- AlAs₈Bi₂Ga₅In₄ [No. 5]: HSE06 (remark: doubtful: it includes the strain energy of another functional's geometry) alloy formation enthalpy from the I-4m2 parent compounds In₂Al₃As₄Bi and In₂Ga₃As₄Bi 4.955 meV per atom
- Al₅As₈Bi₂GaIn₄ [No. 5]: HSEsol (remark: doubtful: it includes the strain energy of another functional's geometry) alloy formation enthalpy from the I-4m2 parent compounds In₂Al₃As₄Bi and In₂Ga₃As₄Bi -1.855 meV per atom